{"compound": "monoclinic TiSrSiO5", "space_group": "C2/c, #15", "system": "Al-for-Si substitution (Al_{Si})", "method": "r2SCAN with HSE06 band edges", "emission width at 300 K (electron capture at charge 0) [eV]": 0.79}
{"compound": "cubic ordered GaAs0.25P0.75", "space_group": "P-43m, #215", "system": "As antisite on the Ga site (As_{Ga}), growth conditions most conducive to defect formation", "method": "r2SCAN with HSE06 band edges", "formation energy with Fermi level in mid gap [eV]": 1.89}
{"compound": "Bi2WO4(TeO3)2", "space_group": "C2/c", "system": "interstitial O", "method": "r2SCAN+rVV10 with HSE06 band edges", "remark": "further charges may be stable", "transition level above valence band (0/-2) [eV]": 1.82, "transition level below conduction band (0/-2) [eV]": 2.08}
{"compound": "hexagonal AgBaAs", "space_group": "P6_3/mmc, #194", "system": "Ni-for-Ag substitution (Ni_{Ag})", "method": "r2SCAN+rVV10 with HSE06 band edges", "transition level above valence band (0/-1) [eV]": 0.20, "transition level below conduction band (0/-1) [eV]": 0.49}
{"compound": "wurtzite GaN", "system": "As-In pair (As_{N}–In_{Ga})", "method": "r2SCAN", "lowest energy found relative to the nearest pair (charge 0, 3.23 Å apart) [eV]": -0.61, "lowest energy found relative to the nearest pair (charge 0, 3.73 Å apart) [eV]": -0.39, "lowest energy found relative to the nearest pair (charge 0, 3.74 Å apart) [eV]": -0.34, "lowest energy found relative to the nearest pair (charge 0, 4.54 Å apart) [eV]": -0.19}
{"compound": "cubic RhMn(1 1 1)", "space_group": "Pm-3m, #221", "system": "terminated by Mn over Rh", "method": "r2SCAN", "work function [eV]": 3.95}
{"compound": "In0.5Ca0.5Te", "space_group": "Fm-3m, #225", "system": "random substitutional alloy", "method": "r2SCAN+rVV10", "energy of formation [eV per atom]": -1.09}
{"compound": "beta-Si3N4", "system": "C-for-Si substitution (C_{Si})", "method": "HSE06", "net spin moment (charge +1) [μB]": 1, "net spin moment (charge 0) [μB]": 0, "net spin moment (charge -2) [μB]": 0}
{"compound": "TmN", "space_group": "Fm-3m", "system": "(100) surface, ending in TmN over TmN, from the bulk band edges", "method": "r2SCAN", "remark": "4f levels left out", "ionization potential [eV]": 3.53}
{"compound": "tetragonal AlCd2AgS4(1 1 0)", "space_group": "I-42m, #121", "system": "terminated by S over 2 Cd, from the bulk band edges", "method": "r2SCAN", "ionization potential [eV]": 6.23}
{"compound": "monoclinic Ir2CaSr3O9(1 0 1)", "space_group": "P2_1/c, #14", "system": "terminated by SrO0.5 (out of Sr3O) over a half-occupied layer of O and 3 O", "method": "r2SCAN", "work function [eV]": 3.16}
{"compound": "cubic Zn4B6O12S(1 0 0)", "space_group": "I-43m, #217", "system": "terminated by a half-occupied layer of B over 2 Zn", "method": "r2SCAN", "surface energy [J/m²]": 1.75}
{"compound": "orthorhombic Al4CuPdY2(1 0 2)", "space_group": "Amm2, #38", "system": "terminated by Y over Al and PdAl", "method": "r2SCAN", "work function [eV]": 3.55}
{"compound": "β-Mo2NdRbO8", "system": "self-localized hole", "method": "r2SCAN", "trapping energy [eV]": 0.89, "level above valence band [eV]": 2.34, "distortion energy [eV]": 1.45}
{"compound": "rhombohedral Zr2PSe2(0001)", "space_group": "R-3m, #166", "system": "terminated by Se over Zr", "method": "r2SCAN+rVV10", "work function [eV]": 5.46}
{"compound": "Sr2RhF8", "space_group": "C2/m", "system": "(110) surface, ending in F over Sr, from the bulk band edges", "method": "HSE06", "electron affinity [eV]": 5.60}
{"compound": "triclinic SrZrP2O8", "space_group": "P-1, #2", "system": "La-for-Sr substitution (La_{Sr})", "method": "r2SCAN with HSE06 band edges", "remark": "further charges may be stable", "transition level above valence band (+1/0) [eV]": 4.71, "transition level below conduction band (+1/0) [eV]": 1.38}
{"compound": "orthorhombic GaLaOS2(0 1 1)", "space_group": "Pbcm, #57", "system": "terminated by GaS over La", "method": "r2SCAN", "tensile surface stress averaged over directions [N/m]": 0.0}
{"compound": "LiVO2(TeO3)", "space_group": "P212121", "system": "Li on Te's site", "method": "r2SCAN with HSE06 band edges", "transition level above valence band (+1/-1) [eV]": 1.66, "transition level below conduction band (+1/-1) [eV]": 2.36, "transition level above valence band (-1/-3) [eV]": 1.88, "transition level below conduction band (-1/-3) [eV]": 2.14}
{"compound": "rhombohedral Fe17Y2C3", "space_group": "R-3m, #166", "system": "neutral missing Fe atom (V_{Fe}), 9d (0.5, 0, 0.5), Fe-rich chemical potentials", "method": "r2SCAN", "defect formation energy [eV]": 2.13}
{"compound": "Cu3AsS3.583Se0.417", "space_group": "I-42m, #121", "system": "random substitutional alloy", "method": "HSE06", "calculated band gap [eV]": 0.60}
{"compound": "trigonal NbRb2F6(01-11)", "space_group": "P-3m1, #164", "system": "terminated by 2 F over F", "method": "r2SCAN", "surface energy [J/m²]": 0.19}
{"compound": "orthorhombic MoBaOF4(0 0 1)", "space_group": "Pbcm, #57", "system": "terminated by a half-occupied layer of O over F", "method": "r2SCAN+U", "tensile surface stress averaged over directions [N/m]": 0.1}
{"compound": "Hf3Zr3In2", "space_group": "Pmmm", "system": "(010) surface, ending in Hf2Zr2 over HfZrIn2 and, on the other side, ending in HfZrIn2 over Hf2Zr2", "method": "r2SCAN", "mean surface energy [J/m²]": 1.78, "mean tensile surface stress averaged over directions [N/m]": 2.2}